1. SnTiCd$_{2}$O$_{6}$ (R3): LAK calculated maximum gap around the Fermi energy 3.037 eV, calculated electronic gap between occupied and empty levels 3.037 eV
2. ScSbSe$_{2}$Te (R3m), neutral Se$_{Te}$ (next to 3 Sb), 30-site supercell: optB88-vdW density of states within about 0.4 eV of the Fermi energy 0.177 states/eV per atom
3. 15R-ZnS, P$_{S}$ (site 4 of 5), 1 of 20 replaced: r2SCAN+rVV10 (remark: doubtful: the moment doesn't fit the electron count, so bands are partly filled on this k-mesh) net spin magnetization integrated over the cell 0.714 μB, largest local spin magnetic moment μ$_{spin}$ 0.178 μB
4. PtIrGeSi (Pmc2$_{1}$), (010) surface, film thickness 6.1 Å: DFT-PBE work function 4.8 eV
5. CoFe$_{2}$ (Fmmm), (001) surface, film thickness 12.1 Å: PW91 density of states within about 0.2 eV of the Fermi energy 0.789 states/eV per atom, spin polarization near the Fermi level -51.78 %, largest local spin magnetic moment μ$_{spin}$ 2.710 μB
6. ZnCdMg$_{2}$O$_{4}$ (P4/mmm), P$_{O}$ (next to 2 Cd and 4 Mg), 1 of 16 replaced: DFT-r2SCAN cell parameter a 4.469 Å, cell parameter along the c axis 4.459 Å, average distance from the dopant site to its 6 nearest neighbors 2.388 Å, volume change per atom 4.749 %
7. omega-phase Ti, (10-10) surface, film thickness 10.6 Å: DFT-PBE work function 3.5 eV [expt.: Ti (P63/mmc): work function 4.17 eV (photoelectric)]
8. AlGa$_{2}$P$_{2}$Sb (P3m1), (11-20) surface, film thickness 8.1 Å: DFT-HSE06 valence band maximum below the vacuum level 5.5 eV
9. tetragonal HfSrO$_{3}$ (I4/mcm), (100) surface, film thickness 11.4 Å: DFT-r2SCAN electron affinity χ 1.8 eV
10. Ge$_{2}$PBr, 2D sheet: DFT-PBE valence band maximum below the vacuum level 5.5 eV
11. Fe, (001)-oriented film, approx. thickness 7 Å, Ti instead of the outermost Fe: WC (remark: doubtful) work function 4.0 eV
12. tetradymite-type Sb$_{2}$SeTe$_{2}$ (R-3m), 2D sheet, layer count 2: PET-OMAD-S+D3(BJ) (machine-learned potential) cleavage energy 0.7 J m⁻²
13. ordered Sc$_{0.5}$Ga$_{0.5}$N (Pmmn): DFT-HSE06 calculated E$_{g}$ 2.7 eV
14. AlCsO$_{2}$ (Fd-3m), neutral Al$_{i}$, 32-site supercell: mBJ (remark: doubtful) calculated maximum gap around the Fermi energy 2.014 eV
15. Hg$_{4}$Ca$_{3}$SrBa$_{2}$ (Pm): DFT-PBEsol average distance d$_{avg}$ from Sr to the 6 nearest atoms 3.388 Å, average distance d$_{avg}$ from Ba to the 6 nearest atoms 3.485 Å
16. La5YTa2O14 (C2/m): DFT-PBEsol (remark: doubtful: the cell and its end members may not have kept one structure) energy relative to the composition-weighted average of La$_{3}$TaO$_{7}$ and Y$_{3}$TaO$_{7}$ in their Cmcm forms 22.40 meV per atom